tetragonal Ta4N5 (space group I4/m), interstitial Ga
functional: optB86b-vdW on r2SCAN geometries
remark: not checked against measurements
solution energy of Ga relative to bulk Ga: 2.95 eV

α-cristobalite SiO2(101) surface with 4.9 single silanol groups per nm², band of the Si-O stretch of OH bonded to Si (mixed with the bend of OH bonded to Si; motion of the slab's own bonds; the lower in wavenumber of 2 such; one mode per cell) at the reacting site before the step O-MoOCl3* + H → O-MoOCl2* + HCl (earlier: MoOCl4 binds at O-H and loses Cl as HCl), cell area 1.6 nm²
functional: GGA-PBEsol
remark: such values missed their lab check in r2SCAN+rVV10; less sure, as it couples to atoms that were held
wave number (harmonic): 843 cm^-1